* reaction TiI4* + Al* → TiI3* + AlI* on Al-terminated γ-TiAl(110): rev-vdW-DF2 (remark: DFT didn't follow the whole path) Ti-I distance in the transition state (breaking bond) 2.68 Å, I-Al distance in the transition state (forming bond) 4.38 Å, magnitude of the transition state's imaginary frequency (rigid slab) 20 cm-1, net Bader charge on the adsorbate in the transition state -1.06 e, zero-point correction to the forward barrier -0.01 eV
* Ti(NH2)(HI)* → Ti(NH2)* + HI* on N/Ti-terminated TiN(100): rev-vdW-DF2 Ti-I distance in the transition state (breaking bond) 4.02 Å, magnitude of the transition state's imaginary frequency (rigid slab) 39 cm-1, net Bader charge on the adsorbate in the transition state 0.12 e, zero-point correction to the forward barrier 0.01 eV